DFT results

a Ga vacancy near the interface of amorphous Al2O3 on β-Ga2O3(-201), 2.3 Å into the β-Ga2O3 from interface 1 / DFT-HSE06 (remark: one site in one model; shallow levels aren't counted; includes a wider rearrangement of the stack) / stable charge with the Fermi level at the VBM of β-Ga2O3: 2 e / stable charge with the Fermi level at the CBM of β-Ga2O3: -3 e